{"compound": "Cd4P6ICl", "space_group": "C2", "method": "GLLB-SC", "hole effective mass (harmonic mean over directions) [m_e]": 0.576}
{"compound": "GaAl3Sb2As2", "space_group": "Pm", "method": "DFT (PBEsol)", "hole effective mass (harmonic mean over directions) [m_e]": 0.153, "shear modulus (VRH average) [GPa]": 32.80, "E_VRH [GPa]": 83.47, "Γ-point frequency of the computational cell's topmost phonon branch [cm⁻¹]": 347.6, "energy of mixing ΔE_mix (reference states: GaAl3Sb4 and GaAl3As4, both in space group Pm) [meV atom⁻¹]": 22.14, "polycrystalline Poisson's ratio ν (Hill average)": 0.272}
{"compound": "GeH", "space_group": "P-3m1", "method": "rev-vdW-DF2", "hole effective mass (harmonic mean over directions) [m_e]": 0.094}
{"compound": "As2SSeBr2", "space_group": "P21/m", "method": "DFT-LDA", "remark": "doubtful", "hole effective mass (harmonic mean over directions) [m_e]": 1.971}
{"compound": "CaMgSe2", "space_group": "P4/mmm", "method": "DFT (PBEsol)", "hole effective mass (harmonic mean over directions) [m_e]": 0.312, "shear modulus (VRH average) [GPa]": 37.20, "E_VRH [GPa]": 91.67, "energy of mixing ΔE_mix (reference states: MgSe and CaSe, both in space group Fm-3m) [meV atom⁻¹]": 57.53, "polycrystalline Poisson's ratio ν (Hill average)": 0.232, "polycrystalline longitudinal sound velocity [km s⁻¹]": 5.158}
{"compound": "Mg2GeO2Se2", "space_group": "Cm", "method": "DFT-LDA", "remark": "doubtful: the gap is so narrow that the bands may be inverted", "hole effective mass (harmonic mean over directions) [m_e]": 1.075}
{"compound": "zinc-blende CdSe", "space_group": "F-43m", "method": "r2SCAN+D3(BJ)", "hole effective mass (harmonic mean over directions) [m_e]": 0.234, "measured": "CdSe (P63mc): hole mass 0.6 m_e (density-of-states)"}
{"compound": "B4PN3", "space_group": "P-43m", "method": "GFN1-xTB (tight binding)", "hole effective mass (harmonic mean over directions) [m_e]": 0.557, "shear modulus (VRH average) [GPa]": 240.7, "E_VRH [GPa]": 566.7, "Γ-point frequency of the computational cell's topmost phonon branch [cm⁻¹]": 1081, "energy of mixing ΔE_mix (reference states: BN and BP, both in space group F-43m) [meV atom⁻¹]": 416.8}